K2AuP (Cmcm), Se substituting for P, 1 in 8 by MS0 (remark: doubtful) → net magnetic moment of the simulation cell (spin only) 0.014 μ_B, largest single-site spin moment (m_max) 0.000 μ_B
SnSb2Te4 (R-3m), Ta substituting for Sn, 1 in 4 by PBEsol+SOC (remark: doubtful: the moment doesn't fit the electron count, so bands are partly filled on this k-mesh) → net magnetic moment of the simulation cell (spin only) 1.935 μ_B, largest single-site spin moment (m_max) 0.955 μ_B, max. abs. orbital moment on a single atom 0.403 μ_B
Ba2Cu3O5 (010) (Immm, no. 71), 7.9 Å thick by r2SCAN → calculated VBM–CBM gap 0.00 eV
Ag2SbAlS4 (P1, no. 1), neutral vacancy on the antimony sublattice, 32 atoms per supercell, pure elements as reference by r2SCAN (remark: doubtful: it includes the strain energy of another functional's geometry) → defect formation energy 2.15 eV